Computed values

Zr–N bond scission by HCl(aq) in the Zr(OH)3-NHZr(OH)3 cluster model of an oxidized Zr nitride surface, 3 further explicit waters, etchant at 1 mol/L, its parts already together, a path on which the metal first binds the new group / LC-ωPBE-D3(BJ)/SMD//B3LYP-D4 (remark: this method missed its lab check; the change with temperature is unreliable; rough, as its top isn't a saddle; the metal has fewer neighbors than in many solids, so may react far more easily than its film; the metal may hold too few waters; ωB97M-V's barriers on metals are below measured ones; forms with a further bridge, which can be much lower, were left out) / log10 of the Eyring rate per bond in s⁻¹ (80 °C, 1 mol/L of preassociated etchant): 2.6